At the DFT (PBEsol) level, GaAlAsSb in P3m1 shows a shear modulus (Hill average) of 34.31 GPa, a Young's modulus (Hill average) of 86.72 GPa, an elastic constant C11 of 112.8 GPa, an elastic constant C12 of 40.91 GPa and an elastic constant C13 of 28.40 GPa.
According to MACE-MPA-0+D3(BJ) (machine-learned potential), MgCdZn₂Se₂S₂ in C2, monoclinic has a shear modulus (Hill average) of 21.02 GPa, a Young's modulus (Hill average) of 56.57 GPa, a highest zone-centre vibration of the computed cell of 343.7 cm⁻¹, an energy of mixing from MgCdZn2Se4 and MgCdZn2S4 in the I-42m structure of 5.545 meV/atom, a Poisson's ratio (Hill average) of 0.345 and a longitudinal speed of sound in a polycrystal of 4.510 km/s.